Simulation summary

Compound, System, Method, Remark, Result
Si-doped polar orthorhombic (Pca2_1) Hf0.5Zr0.5O2 with Si on 6.25% of the cation sites and uncompensated vacancies on 3.12% of the O sites, "at zero stress, single quasirandom Hf15Zr15Si2O62 supercell without domain walls, tensor axes: 1 long axis, 3 along P (P = 0 in fluorite)", HSE06, not checked against measurements; the polar phase is strongly distorted, elastic tensor component C11 255 GPa; elastic tensor component C22 369 GPa; elastic tensor component C33 362 GPa; elastic tensor component C23 115 GPa; elastic tensor component C13 60 GPa; elastic tensor component C12 102 GPa
Pca2₁ ZrO2 with Ga on 3.12% and Nb on 3.12% of the cation sites, "at zero stress, single quasirandom Zr30GaNbO64 supercell without domain walls, tensor axes: 1 long axis, 3 along P (P = 0 in fluorite)", r²SCAN+rVV10, not checked against measurements, elastic tensor component C11 347 GPa; elastic tensor component C22 376 GPa; elastic tensor component C33 375 GPa; elastic tensor component C23 122 GPa; elastic tensor component C13 100 GPa; elastic tensor component C12 130 GPa
"Al0.75Sc0.25N (wurtzite), La content 16.7% of cation sites", "(0001) monodomain film, in-plane biaxial strain 0%, a single quasi-random Al28Sc12La8N48 configuration", r2SCAN, not checked against measurements, elastic tensor component C11 220 GPa; elastic tensor component C12 126 GPa; elastic tensor component C13 112 GPa; elastic tensor component C33 215 GPa; elastic tensor component C44 66 GPa
"Pca2₁ Hf0.5Zr0.5O2 with 6.25% La on cation sites, compensated by vacancies on 1.56% of O sites", "coherently strained (001) film, -2% biaxial, disorder represented by one Hf15Zr15La2O63 quasirandom cell, single ferroelectric domain, 1-axis long, 3-axis parallel to the fluorite-referenced polarization", r²SCAN+rVV10, not checked against measurements, elastic tensor component C11 402 GPa; elastic tensor component C22 339 GPa; elastic tensor component C33 381 GPa; elastic tensor component C23 161 GPa; elastic tensor component C13 151 GPa; elastic tensor component C12 161 GPa
wurtzite GaN with Mg on 16.7% of the cation sites and Ti on 16.7% of the cation sites, "stress-free, one quasi-random Ga32Mg8Ti8N48 cell, single domain", r2SCAN, not checked against measurements, elastic tensor component C11 302 GPa; elastic tensor component C12 129 GPa; elastic tensor component C13 107 GPa; elastic tensor component C33 290 GPa; elastic tensor component C44 82 GPa
"wurtzite AlN doped with La (25% of all cation sites), with the dopants restricted to alternating c-planes", "σ = 0, Al36La12N48 supercell, monodomain", HSE06, not checked against measurements, elastic tensor component C11 235 GPa; elastic tensor component C12 109 GPa; elastic tensor component C13 94 GPa; elastic tensor component C33 274 GPa; elastic tensor component C44 34 GPa
wurtzite-type AlN doped with magnesium on 4.17% of the cation sites and oxygen on 4.17% of the anion sites, "stress-free, Al46Mg2N46O2 SQS supercell, one configuration, monodomain", LDA, not checked against measurements, elastic tensor component C11 382 GPa; elastic tensor component C12 142 GPa; elastic tensor component C13 113 GPa; elastic tensor component C33 351 GPa; elastic tensor component C44 112 GPa
polar orthorhombic (Pca21) ZrO2 with Y on 6.25% of the cation sites and compensating vacancies on 1.56% of the O sites, "(001) film at -2% biaxial strain, one quasi-random Zr30Y2O63 cell, single domain, axis 1 the long one and 3 along the polarization as counted from fluorite", r2SCAN, not checked against measurements, elastic tensor component C11 408 GPa; elastic tensor component C22 382 GPa; elastic tensor component C33 403 GPa; elastic tensor component C23 144 GPa; elastic tensor component C13 131 GPa; elastic tensor component C12 187 GPa
"Ga0.75Sc0.25N (wurtzite), In content 8.33% of cation sites", "stress-free, Ga32Sc12In4N48 SQS supercell, one configuration, monodomain", r²SCAN+rVV10, not checked against measurements, elastic tensor component C11 289 GPa; elastic tensor component C12 139 GPa; elastic tensor component C13 119 GPa; elastic tensor component C33 258 GPa; elastic tensor component C44 76 GPa
"Pca2₁ HfO2 with 6.25% Y on cation sites, compensated by vacancies on 1.56% of O sites", "coherently strained (001) film, 0% biaxial, disorder represented by one Hf30Y2O63 quasirandom cell, single ferroelectric domain, 1-axis long, 3-axis parallel to the fluorite-referenced polarization", r2SCAN, not checked against measurements, elastic tensor component C11 366 GPa; elastic tensor component C22 396 GPa; elastic tensor component C33 395 GPa; elastic tensor component C23 129 GPa; elastic tensor component C13 110 GPa; elastic tensor component C12 143 GPa
Pca2₁ ZrO2 with Lu on 6.25% and Nb on 6.25% of the cation sites, "at zero stress, single quasirandom Zr28Lu2Nb2O64 supercell without domain walls, tensor axes: 1 long axis, 3 along P (P = 0 in fluorite)", HSE06, not checked against measurements, elastic tensor component C11 330 GPa; elastic tensor component C22 392 GPa; elastic tensor component C33 387 GPa; elastic tensor component C23 126 GPa; elastic tensor component C13 93 GPa; elastic tensor component C12 124 GPa
"Ta- and N-doped o-ZrO2 (Pca2₁), Ta on 12.5% of cation sites and N on 6.25% of anion sites", "at zero stress, single quasirandom Zr28Ta4O60N4 supercell without domain walls, tensor axes: 1 long axis, 3 along P (P = 0 in fluorite)", HSE06, not checked against measurements, elastic tensor component C11 353 GPa; elastic tensor component C22 413 GPa; elastic tensor component C33 414 GPa; elastic tensor component C23 136 GPa; elastic tensor component C13 101 GPa; elastic tensor component C12 130 GPa